Simulation summary

At the DFT-PBE level, Cd2Sn2As3P (C2, no. 5) shows a mean distance from As to its 4 nearest neighbours of 2.671 Å and a mean distance from P to its 4 nearest neighbours of 2.582 Å.

According to DFT-PBEsol, InGa2Al3As4P2 (P1, no. 1) has a mean distance from As to its 4 nearest neighbours of 2.482 Å.